First-principles data

When Ga on As's site next to N on As's site in zinc-blende GaAs (F-43m) (charge -1, Cs symmetry, local vibrational mode: the 2nd highest of 3) is calculated with DFT (r2SCAN) (remark: a nearby empty level may soften the modes too much; the cell may be too small), the harmonic wavenumber shift Δν for ¹⁵N-for-¹⁴N substitution at the defect's nitrogen atom is -14.3 cm⁻¹.
When an O vacancy with added H and NH2 near the interface of SiO2 on Si(001) (model 2) (0.8 Å deep in Si, measured from interface 1) is calculated with HISS (remark: one site in one model; a metastable level in HSE06; a lower structure may be missing; the same calculation in HSE06 missed its lab check), the thermodynamic transition level ε(+2/+1) relative to the Si valence band maximum is 0.38 eV and the thermodynamic transition level ε(+1/0) relative to the Si valence band maximum is 0.38 eV.